Computed values

1. SrLaMgNbO6 (I-4), negative charge carriers (e⁻): r2SCAN+SOC Seebeck coefficient at 900 K (doping 1e+18 per cm³) -820 μV/K, Seebeck coefficient at 900 K (doping 1e+19 per cm³) -621 μV/K, Seebeck coefficient at 900 K (doping 1e+20 per cm³) -423 μV/K, Seebeck coefficient at 900 K (doping 1e+21 per cm³) -228 μV/K
2. copper manganese vanadium sulfide (CuMnVS4) (Imma): r2SCAN meta-GGA (remark: without LO-TO splitting) highest zone-center phonon 390 cm-1
3. Cu3AsSeS3 (Cm), at 300 K: r2SCAN meta-GGA frequency below which heat is carried (50%) 35 cm-1, frequency below which heat is carried (90%) 70 cm-1
4. protoenstatite (MgSiO3), negative charge carriers (e⁻): r2SCAN+SOC highest power factor over relaxation time (300 K) 2.8 ×10¹⁰ W/(m K² s), highest power factor over relaxation time (600 K) 7.7 ×10¹⁰ W/(m K² s), highest power factor over relaxation time (900 K) 14 ×10¹⁰ W/(m K² s)